According to r²SCAN on HSE06 geometries, substitutional Zn in diamond (C) (charge -1, spin 1/2, about C3v symmetry) has a spin population summed over all C atoms of 0.87 electrons and a spin population summed over all Zn atoms of 0.14 electrons. At the PBEsol on HSE06 geometries level, C on O's site next to Zr on Hf's site in monoclinic HfO2 (P21/c) (charge +1, spin 1/2, on the O site with 3 Hf at a mean 2.08 Å, about C1 symmetry) shows a spin population summed over all C atoms of 0.65 electrons, a spin population summed over all Hf atoms of 0.07 electrons, a spin population summed over all O atoms of 0.25 electrons and a spin population summed over all Zr atoms of 0.04 electrons. According to r²SCAN on HSE06 geometries, a vanadium-on-Si substitution in 4H-SiC (4H polytype, charge 0, spin 1/2, on the quasi-cubic site of Si, about Cs symmetry) has a spin population summed over all C atoms of -0.05 electrons, a spin population summed over all Si atoms of 0.07 electrons and a spin population summed over all V atoms of 0.97 electrons. At the DD-PBE0 on HSE06 geometries level, a C-on-O substitution in hexagonal La2O3 (P-3m1) (charge 0, spin 1, on the O site with 6 La at a mean 2.73 Å, about C2h symmetry) shows a spin population summed over all C atoms of 1.61 electrons, a spin population summed over all La atoms of 0.22 electrons and a spin population summed over all O atoms of 0.17 electrons. At the HSE06 hybrid DFT level, C on Ge's site next to N on Ge's site in diamond-cubic Ge (Fd-3m) (at the measured lattice, charge 0, spin 1/2, about C3v symmetry) shows a spin population summed over all C atoms of 0.66 electrons, a spin population summed over all Ge atoms of 0.33 electrons and a spin population summed over all N atoms of 0.01 electrons.